Calculated properties

low-density a-InGaZnO$_{4}$ (ρ = 5.53 g/cm³), Zn atom (bonded to 5 O at 1.92 to 2.41 Å), quenched, defect-free, sample ID 2; r²SCAN (remark: such values missed their lab check; a learned potential made the glass); ⁶⁷Zn quadrupolar coupling constant C_Q: -17.8 MHz; quadrupolar asymmetry: 0.65